First-principles data

At the r2SCAN level, Fe2InSi [No. 123] (antiferromagnetic order between adjacent (100) planes) shows a net moment of 0.0 μB/atom.